Within WC, BaCu2Si (Pmmn) is found to have a D(E) averaged from about 0.2 eV below to about 0.2 eV above E_F of 0.368 states/eV per atom.
tetragonal CdSn4S2Te3 (I4/mmm, tetragonal) (on the lattice of PbSn4S2Te3) was studied in r2SCAN meta-GGA, where its D(E) averaged from about 0.2 eV below to about 0.2 eV above E_F equals 0.212 states/eV per atom.
Cr4BC (I422) (+1.6% biaxial strain in the (001) plane) was studied in LDA (VWN), where its D(E) averaged from about 0.2 eV below to about 0.2 eV above E_F equals 0.888 states/eV per atom.
Within LAK, orthorhombic NbWO4 (Cmmm, orthorhombic) is found to have a D(E) averaged from about 0.2 eV below to about 0.2 eV above E_F of 0.484 states/eV per atom.
Within HISS+SOC, tetragonal Hf2Ge (I4/mcm, tetragonal) is found to have a D(E) averaged from about 0.2 eV below to about 0.2 eV above E_F of 0.333 states/eV per atom.
Within r2SCAN meta-GGA, Hg2Sn2STe3 (Pmmm) is found to have a D(E) averaged from about 0.2 eV below to about 0.2 eV above E_F of 0.348 states/eV per atom.
tetragonal SrNiCoSn2 (P4/nmm, tetragonal) (+1% biaxial strain in the (001) plane) was studied in DFT-LDA, where its D(E) averaged from about 0.2 eV below to about 0.2 eV above E_F equals 0.852 states/eV per atom.
Within SG4, orthorhombic AuAl (Cmcm, orthorhombic) is found to have a D(E) averaged from about 0.2 eV below to about 0.2 eV above E_F of 0.254 states/eV per atom and an average Fermi velocity of 11.13 10⁵ m/s.
CrMo2Si2C5 (P3m1) was studied in DFT (PBEsol), where its D(E) averaged from about 0.2 eV below to about 0.2 eV above E_F equals 0.372 states/eV per atom.
orthorhombic MoAg2 (Immm, orthorhombic) was studied in DFT-LDA, where its D(E) averaged from about 0.2 eV below to about 0.2 eV above E_F equals 1.191 states/eV per atom, its average Fermi velocity equals 2.868 10⁵ m/s and its spin polarization near E_F equals 21.62 %.
tetragonal Ca2Au4Zn3Ga (P-4m2, tetragonal) (-1.5% uniaxial strain along [110]) was studied in vdW-DF-C09 (remark: doubtful), where its D(E) averaged from about 0.2 eV below to about 0.2 eV above E_F equals 0.413 states/eV per atom.
Within DFT (PBEsol), tetragonal Hg8Ge (I4/mmm, tetragonal) (on the lattice of Au8Ge) (remark: doubtful) is found to have a D(E) averaged from about 0.2 eV below to about 0.2 eV above E_F of 0.261 states/eV per atom.
monoclinic FeTi2Si2 (C2/m, monoclinic) was studied in DFT-LDA, where its D(E) averaged from about 0.2 eV below to about 0.2 eV above E_F equals 0.542 states/eV per atom.
tetragonal CaPdZnGa2 (I-4m2, tetragonal) (at 2.5 GPa) was studied in DFT (PBEsol), where its D(E) averaged from about 0.2 eV below to about 0.2 eV above E_F equals 0.451 states/eV per atom.
orthorhombic Ta2Mn2Cr3Ru (Pmmm, orthorhombic) (on the lattice of Mn2V2Cr3Ru) was studied in DFT-LDA, where its D(E) averaged from about 0.2 eV below to about 0.2 eV above E_F equals 0.910 states/eV per atom, its spin polarization near E_F equals 28.74 % and its largest single-site spin moment (m_max) equals 1.806 μ_B.
LuZnGe (P63/mmc) was studied in HSE06 hybrid DFT (remark: doubtful: it relaxed to a cell whose proportions differ from the given one's by over 8%), where its D(E) averaged from about 0.2 eV below to about 0.2 eV above E_F equals 0.411 states/eV per atom.